First-principles data

a-SiO2 with 4.1 OH/nm², reaction O-Si(nPr)(OMe)2* + H2O → O-Si(nPr)(OH)(OMe)* + MeOH (co-reactant's ligand exchange; following O-H* + Si(nPr)(OMe)3 → O-Si(nPr)(OMe)2* + MeOH; the grafted Si is bonded to one O of the surface), surface cell area 1.45 nm² | r²SCAN+rVV10 (remark: one patch of a glass that a learned potential made) | zero-point correction to the activation barrier (from the adsorbed state): -0.07 eV | zero-point correction to the transition-state energy (relative to the separated reactants): 0.04 eV | zero-point correction to the adsorption energy before reaction: 0.11 eV | zero-point correction to the reaction energy (from the separated reactants to the separated products): 0.05 eV
Si(001)-(2×1):H with rebonded SB steps, reaction Si3H8(g) + H* → Si2H5* + SiH4(g) (exchange with a surface group; the molecule's Si atom gives one of its own H atoms to the leaving group, and takes the surface's) at a surface Si atom that is rebonded to a step, surface cell area 4.73 nm² | r²SCAN+rVV10 | zero-point correction to the activation barrier (from the adsorbed state): -0.03 eV | zero-point correction to the transition-state energy (relative to the separated reactants): -0.01 eV | zero-point correction to the adsorption energy before reaction: 0.02 eV | zero-point correction to the reaction energy (from the separated reactants to the separated products): -0.01 eV